monoclinic Ag7AuCuSn2 (Cm) by PBEsol => volume 17.2 Å³ per atom
hexagonal ScPt3Al2 (P63/mmc), V_{Sc}⁰ center, simulation box of 48 atoms by rMS-RPBEl => electronic DOS in a window of about ±0.4 eV centered on the Fermi energy 0.308 states/eV per atom
hexagonal Hf5In (10-10) (P-62m), film thickness 18.8 Å by HSE12 => E_vac − EF 3.08 eV
hexagonal TiMoN2 (P63/mmc), W_{Mo} center, substituted fraction x = 1/8 by PBEsol => energy of substitution 0.11 eV